| Formula | Symmetry | Case | Method | Remark | Result |
|---|---|---|---|---|---|
| ZnInGaO4 | R3m | Se on O's site, ordered model, (1 Ga + 3 Zn)-coordinated O site, neutral | HSE06 (partly with r2SCAN force constants) + T-matrix | not checked against measurements; the real, disordered material conducts heat much less well | resonant phonon-scattering frequency 2.2 THz |
| gas-phase dissociation RuMeF → RuF + CH3 | - | - | r2SCAN-D4//ωB97X-D3(BJ) | not checked against measurements | bond dissociation energy at 0 K 2.55 eV |
| N-doped Pca2₁ Hf0.5Zr0.5O2 with N substituting on 6.25% of the anion sublattice and compensating O vacancies on 3.12% of O sites | - | stress-free, one quasi-random Hf16Zr16O58N4 cell, single domain, axis 1 the long one and 3 along the polarization as counted from fluorite | DFT (PBEsol) | not checked against measurements; functionals disagree widely | piezoelectric constant d33 -0.1 pm/V; piezoelectric constant d33,f of a clamped film (along c) -0.83 pm/V |
| iridium (Ir) | Fm-3m | interstitial S (S_i) | LAK + defect scattering theory | spin-orbit coupling would change it | residual resistivity in the dilute limit 5.27 μΩ cm per at.% |
| Br in place of one Ni atom 4.4 Å below the Ni-terminated δ-Ni2Si(100) surface | - | axes b < a < c | rev-vdW-DF2 | metastable, as a structure with a displaced host atom lies over 1 eV lower | height of Br above the clean surface's top atoms -3.99 Å; displacement of Br from the lattice site 0.46 Å; distance from Br to the nearest Ni 2.40 Å; distance from Br to the nearest Si 2.69 Å; Bader charge of Br -0.35 e; largest displacement of a host atom 0.63 Å |
| rutile germanium dioxide | P4_2/mnm | substitutional Ni on the Ge site (Ni_Ge), in its lowest form at each charge | DFT (r2SCAN) | not checked against measurements | relaxation volume (charge -1, Fermi level at the valence band top) 2.5 Å³; relaxation volume (charge -1, Fermi level at the conduction band bottom) -5.7 Å³ |
| O vacancy with 2 added H atoms near the amorphous SiO2/amorphous InGaZnO4 interface | - | 3.3 Å into the amorphous InGaZnO4 from interface 1 | DFT (r2SCAN) | one site in one model; one charge is only metastable; the glass itself may hold the carrier; the passivant doesn't stay bonded at the defect; includes a wider rearrangement of the stack; an unsure charge correction; the same calculation in HSE06 missed its lab check | transition level above valence band of amorphous InGaZnO4 (+4/+2) 1.81 eV |
| gaseous Fe(CO)2(NO)2 | - | name: dicarbonyldinitrosyliron | PBE0-D3(BJ)//ωB97X-D3(BJ) | not checked against measurements | vertical ionization energy 8.75 eV; adiabatic ionization energy 7.80 eV; vertical electron affinity 0.96 eV; adiabatic electron affinity 1.78 eV |
| AlH3(NMe3) adsorbed on bare Mo(110) | - | coverage 0.89 per nm², intact | rev-vdW-DF2 | the same calculation in r2SCAN+rVV10 missed its lab check; at best metastable, as a reacted form is lower in r2SCAN+rVV10 | adsorption energy (negative if bound) -3.55 eV |
| a 3-atom Co cluster on monolayer MoSe2 | - | unreacted with the surface | rev-vdW-DF2 | the same calculation in r2SCAN+rVV10 missed its lab check; rests on an intact structure that is metastable against reacting with the surface; the flat form isn't level | energy of the heaped or upright form less the flat-lying form -0.11 eV |
| the aqueous reaction HF + Si(OH)2(SiH3)2 → SiF(OH)2(SiH3) + SiH4 | - | undissociated molecules at 1 mol/L in pure water, no explicit solvent | ωB97M-V/SMD//B3LYP-D4 | checked against only a few measurements; the continuum hydrates HF too weakly | Gibbs energy of reaction at 25 °C -163.4 kJ/mol; electronic energy of reaction -156.4 kJ/mol |
| alumina (Al2O3) | R-3c | corundum-type structure, in shear on (01-12) along [0-111], other stresses relaxed | DFT (r2SCAN) | - | stiffness of the softest long-wavelength acoustic wave (at 17.5% shear strain) 38.0 GPa |
| W | Im-3m | Sn on W's site | DFT (r2SCAN) | - | relaxation volume (216-site supercell) 3.6 Å³; distance from the defect atom to the nearest W atom 2.81 Å; Bader charge of the Sn defect atom -0.03 e |
| gas-phase dissociative electron attachment e⁻ + SiCl3(OtBu) → SiCl2(OtBu) + Cl⁻ | - | - | PBE0-D3(BJ)//ωB97X-D3(BJ) | not checked against measurements | thermochemical threshold energy at 0 K 1.16 eV |
| gaseous Nb(NtBu)H2⁺ | - | triplet, rearranged, cation of: (tert-butylimido)dihydridoniobium | ωB97X-D3(BJ) | a ground state's spin is unsure | Nb-N distance 1.888 Å; shortest Nb-H distance 1.743 Å |
| splitting of surface-bound CCCC into 2 surface-bound C2 fragments on silicon-terminated NiSi2(111) | - | - | rev-vdW-DF2 | this method missed its lab check; the surface itself rearranges | activation barrier from the adsorbed reactant 0.78 eV |
| CH3CH2CH2(ads) → CH3CHCH2(ads) + H(ads) on the Cu(111) surface | - | - | r2SCAN+rVV10//rev-vdW-DF2 | the same calculation in rev-vdW-DF2 missed its lab check | activation barrier from the adsorbed reactant 0.58 eV |
| wurtzite aluminum nitride | P6_3mc | substitutional Pb on the Al site (Pb_Al), charge +1, no free-carrier scattering, 1e20 defects/cm³, averaged over directions | HSE06 (partly with r2SCAN force constants) + T-matrix and Boltzmann transport | the same calculation in r2SCAN missed its lab check on dopants that give free carriers; the defect's scattering is probably a little low; from a small supercell, whose images affect the defect strongly | lattice thermal conductivity at 200 K 142 W/(m K); lattice thermal conductivity at 400 K 95.4 W/(m K); lattice thermal conductivity at 600 K 70.6 W/(m K) |
| tricarbonyl(2,3-dimethylbutadiene)ruthenium adsorbed on bare Co(0001) | - | coverage 0.68 per nm², intact | rev-vdW-DF2 | the same calculation in r2SCAN+rVV10 missed its lab check | adsorption energy (negative if bound) -2.62 eV |
| amorphous multicomponent oxide with In, Ga and Zn cations in a mole ratio of 5:1:3 | - | O atom (bonded to 2 In and 2 Zn at 1.93 to 2.24 Å), defect-free, quenched sample 3 | LAK on r2SCAN geometries | such values missed their lab check; a learned potential made the glass | quadrupole coupling C_Q of ¹⁷O -2.68 MHz |
| two-atom system of uncharged Al and Te in free space | - | lowest electronic state found, spin-unrestricted | scalar-relativistic r2SCAN | - | net number of unpaired spins (2 Å apart) 1; net number of unpaired spins (2.2 Å apart) 1 |
| antipolar orthorhombic (Pbca) ZrO2 with Ge on 6.25% of the cation sites | - | clamped to the polar phase's (111) plane at +2% biaxial strain, in its own lowest orientation, one quasi-random Zr30Ge2O64 cell | DFT (LDA) | not checked against measurements; the polar phase is strongly distorted | energy relative to the polar Pca21 film 32.1 meV per formula unit |
| amorphous In-Ga-Zn oxide (In:Ga:Zn = 1:3:6) | - | Ga atom (neighbours O at 1.84, 1.87 and 1.91 Å; H at 1.57 Å; nearest metal Ga at 2.98 Å; 1.57 Å from the defect) at interstitial H (charge -1; as H on metal; nearest metals Ga at 1.6 Å, In at 2.4 Å, Zn at 2.9 Å, Ga at 2.9 Å and Ga at 3.0 Å) | HSE06 on r2SCAN geometries | such values missed their lab check; a learned potential made the glass; usually not the lowest form at this charge | quadrupole coupling C_Q of ⁷¹Ga 20.0 MHz; field-gradient asymmetry η 0.72 |
| H-adsorbed fcc Rh(111), 1 H atom per simulation cell | - | 100 Å² surface cell | PBEsol + Boltzmann transport | the same calculation in r2SCAN missed its lab check | diffuseness 1 - p of electron scattering (share of drift momentum lost, 0 if specular) 0.642; added resistivity times thickness per surface of a thick film 3.35 μΩ cm nm; diffuse-scattering cross-section per defect 1.9 Å²; rise in resistivity times thickness over the clean surface's, scaled to one defect per nm² 0.10 μΩ cm nm |